First-principles data

* delafossite CoPdO$_2$ (space group No. 166), Fe$_\text{Co}$ center, x_Fe = 14.3%: DFT (LDA) DOS within ~0.4 eV of E$_F$ 0.411 states/eV per atom, near-E$_F$ spin polarization -23.70 %, maximum site-projected spin moment 0.836 μB
* hexagonal InTaScC (space group No. 187): DFT-PBE DOS within ~0.4 eV of E$_F$ 0.366 states/eV per atom